rhombohedral ordered Sn0.125Ge0.875Te (space group R3m, No. 160) by r2SCAN+rVV10 → bulk modulus B 36 GPa